Computed values

gaseous SiH3(NHtBu)⁺, doublet, cation of: (tert-butylamino)silane by ωB97X-D3(BJ) → distance from the silicon centre to a ligand hydrogen atom 1.472 Å, d(Si–N) 1.831 Å, narrowest H–Si–H angle 114 deg, largest H–Si–H bond angle 115 deg, minimum H-Si-N angle 103 deg, maximum H–Si–N valence angle 105 deg
formation of GeH3SiH3 from SiH4 and GeH2 via gas-phase insertion by ωB97X-D3(BJ) → d(Si-H) for the reacting bond of reactant 1 1.48 Å, BO_Mayer(Si–H) of the reacting bond in reactant 1 0.96, Si partial charge in the first reactant (Hirshfeld scheme) 0.29 e
gas-phase oxidative-addition TS for Ir(CH2CHCH2)(CO)2 + SiH2Cl2 → IrH(CH2CHCH2)(SiHCl2)(CO)2, singlet-state reaction by ωB97X-D3(BJ) → d(Si–H) of the breaking bond 1.48 Å, Mayer bond order of the scissile silicon–hydrogen bond 0.88, distance between the Ir and Si atoms of the bond being made 3.08 Å, Mayer bond order (MBO) of the Ir–Si bond being formed 0.14, distance between the Ir and H atoms of the bond being made 2.29 Å, Mayer bond order (MBO) of the Ir–H bond being formed 0.06
gaseous SiH2(NEt2), name: (diethylamido)dihydridosilicon by ωB97X-D3(BJ) → distance from the silicon centre to a ligand hydrogen atom 1.497 Å, d(Si–N) 1.721 Å, H–Si–H angle 110 deg, bond angle ∠(H–Si–N) 107 deg
SiH(GeH3)F–H species in the aqueous phase, starting species, no attack yet on the dash-marked bond by B3LYP-D4/C-PCM → length of the Si–H bond to the leaving group 1.482 Å
gaseous SiH(NH2)3, name: triaminosilane by ωB97X-D3(BJ) → distance from the silicon centre to a ligand hydrogen atom 1.488 Å, distance from the silicon centre to a ligand nitrogen atom 1.719 Å, minimum H-Si-N angle 104 deg, maximum H–Si–N valence angle 120 deg, narrowest N–Si–N angle 104 deg, largest N–Si–N bond angle 122 deg
gas-phase ligand exchange Si(CH3)3(N(CH3)2) + Si2H6 → SiH(CH3)3 + CH3N(CH3)SiH2SiH3 by ωB97X-D3(BJ) → length of the newly formed Si–H bond in the first product 1.49 Å, Mayer bond order of the first product's new silicon–hydrogen bond 0.94, Hirshfeld partial charge on the Si atom of the first product 0.36 e, r_Si–N (new bond in product 2) 1.72 Å, Mayer bond order of the second product's new silicon–nitrogen bond 1.12, Hirshfeld partial charge on Si at the reaction center of the second product 0.26 e
first transition state in the aqueous cleavage of the Si-H bond of SiH(SiH3)2-H (a cluster model of silicon) by F⁻, 3 further explicit waters, etchant at 1 mol/L, associative path; at this point: Si-F forms by B3LYP-D4/C-PCM → length of the Si–H bond to the leaving group 1.485 Å, magnitude of the imaginary vibrational frequency 100 cm-1, internuclear distance of the nascent Si–F bond 2.178 Å, forming bond–leaving group bond angle 82 deg
gas-phase SiH2Cl2 oxidative addition at (TMM)Ru(CO)2 forming (TMM)RuH(SiHCl2)(CO)2, tmm: trimethylenemethane by ωB97X-D3(BJ) (remark: a species has a lower, rearranged form; the bond is only partly broken in the product) → Si–H distance in the product (broken bond) 1.75 Å, product Mayer bond order for the broken silicon–hydrogen bond 0.43, d(Ru–Si) of the new bond in the product 2.38 Å, Mayer's bond order for the new ruthenium-silicon bond in the reaction product 0.69, d(Ru–H) of the new bond in the product 1.65 Å, Mayer's bond order for the new ruthenium-hydrogen bond in the reaction product 0.50
first intermediate in the aqueous cleavage of the Si-H bond of SiF3-H by water, 3 further explicit waters, in pure water, associative path; at this point: adduct by B3LYP-D4/C-PCM → length of the Si–H bond to the leaving group 1.472 Å, silicon–oxygen distance in the new bond 1.727 Å, ∠(new ligand–central atom–leaving group) 124 deg
gaseous SiHMe(OEt)2 by PBE0-D3(BJ) → R(Si-H), central atom-ligand 1.483 Å, R(Si-C), central atom-ligand 1.854 Å, R(Si-O), central atom-ligand 1.643 Å, IAO charge on the central Si 1.40 e, QTAIM charge on the central Si 3.04 e
first transition state in the aqueous cleavage of the Si-H bond of Si(GeH3)2(SiH3)-H (a cluster model of SiGe) by F⁻, 3 further explicit waters, etchant at 1 mol/L, associative path; at this point: Si-F forms by B3LYP-D4/C-PCM → length of the Si–H bond to the leaving group 1.485 Å, magnitude of the imaginary vibrational frequency 49 cm-1, internuclear distance of the nascent Si–F bond 2.048 Å, forming bond–leaving group bond angle 83 deg
gas-phase oxidative addition Ru(cymene) + SiH2Cl2 → RuH(SiHCl2)(cymene), cymene: p-cymene by ωB97X-D3(BJ) → Si–H interatomic distance for the bond undergoing reaction in the second reactant 1.47 Å, Mayer bond index for the Si-H bond that reacts in the second reactant 0.94, silicon partial charge in reactant 2 (Hirshfeld scheme) 0.35 e
the intermediate in the aqueous oxidation of the Si-H bond of SiH(SiH3)2-H (a cluster model of silicon) by HO2⁻, 1 further explicit water, etchant at 1 mol/L, multistep oxidation; at this point: adduct by B3LYP-D4/C-PCM → length of the Si–H bond to the leaving group 1.500 Å, silicon–oxygen distance in the new bond 1.920 Å, ∠(new ligand–central atom–leaving group) 88 deg
first transition state in the aqueous oxidation of the Si-H bond of SiH(GeH3)2-H (a cluster model of SiGe) by H2O2, 3 further explicit waters, etchant at 1 mol/L, multistep oxidation; at this point: Si-O forms and 2 H transfers by B3LYP-D4/C-PCM → length of the Si–H bond to the leaving group 1.492 Å, magnitude of the imaginary vibrational frequency 501 cm-1, internuclear distance of the nascent Si–O bond 1.950 Å, forming bond–leaving group bond angle 88 deg
the first transition state in the aqueous cleavage of the Si-H bond of Si(OSiH3)3-H (a cluster model of silicon's native oxide) by water (helped by HF), 3 further explicit waters, etchant at 1 mol/L, associative path; at this point: Si-O forms and 2 H transfers by B3LYP-D4/C-PCM → length of the Si–H bond to the leaving group 1.478 Å, magnitude of the imaginary vibrational frequency 566 cm-1, internuclear distance of the nascent Si–O bond 1.890 Å, forming bond–leaving group bond angle 86 deg
intermediate in the aqueous cleavage of the Si-H bond of Si(GeH3)(OH)2-H (a cluster model of SiGe) by HF, 3 further explicit waters, etchant at 1 mol/L, associative path; at this point: adduct by B3LYP-D4/C-PCM → length of the Si–H bond to the leaving group 1.489 Å, silicon–fluorine distance in the new bond 1.776 Å, ∠(new ligand–central atom–leaving group) 88 deg
gaseous SiH(NHMe), name: hydrido(methylamido)silicon by ωB97X-D3(BJ) → distance from the silicon centre to a ligand hydrogen atom 1.528 Å, d(Si–N) 1.705 Å, bond angle ∠(H–Si–N) 94 deg
transition state in the aqueous cleavage of the Si-H bond of Si(SiH3)3-H (a cluster model of silicon) by HF with HCl, 3 further explicit waters, etchant at 1 mol/L, its parts already together, direct path with no adduct; at this point: Si-F forms, Si-H breaks and 2 H transfers by B3LYP-D4/C-PCM → length of the Si–H bond to the leaving group 1.574 Å, magnitude of the imaginary vibrational frequency 126 cm-1, internuclear distance of the nascent Si–F bond 2.145 Å, forming bond–leaving group bond angle 179 deg
intermediate in the aqueous oxidation of the Si-H bond of Si(SiH3)3-H (a cluster model of silicon) by H2O2 with F⁻, 3 further explicit waters, etchant at 1 mol/L, its parts already together, multistep oxidation; at this point: adduct by B3LYP-D4/C-PCM → length of the Si–H bond to the leaving group 1.488 Å, silicon–fluorine distance in the new bond 1.941 Å, ∠(new ligand–central atom–leaving group) 86 deg
first transition state in the aqueous cleavage of the Si-H bond of Si(OSiH3)(SiH3)(OH)-H (a cluster model of silicon with oxygen) by HF2⁻, 3 further explicit waters, etchant at 1 mol/L, associative path; at this point: Si-F forms by B3LYP-D4/C-PCM → length of the Si–H bond to the leaving group 1.478 Å, magnitude of the imaginary vibrational frequency 58 cm-1, internuclear distance of the nascent Si–F bond 2.292 Å, forming bond–leaving group bond angle 78 deg
first intermediate in the aqueous cleavage of the Si-H bond of Si(GeH3)2F-H (a cluster model of SiGe) by HF2⁻, 3 further explicit waters, etchant at 1 mol/L, associative path; at this point: adduct by B3LYP-D4/C-PCM → length of the Si–H bond to the leaving group 1.485 Å
gaseous SiH2(OMe2) by PBE0-D3(BJ) → R(Si-H), central atom-ligand 1.534 Å, R(Si-O), central atom-ligand 1.991 Å, IAO charge on the central Si 0.08 e, QTAIM charge on the central Si 1.40 e
the first transition state in the aqueous oxidation of the Si-H bond of SiH(GeH3)F-H (a cluster model of SiGe) by peracetic acid, 3 further explicit waters, etchant at 1 mol/L, multistep oxidation; at this point: Si-O forms and H transfer by B3LYP-D4/C-PCM → length of the Si–H bond to the leaving group 1.481 Å, magnitude of the imaginary vibrational frequency 214 cm-1, internuclear distance of the nascent Si–O bond 2.060 Å, forming bond–leaving group bond angle 86 deg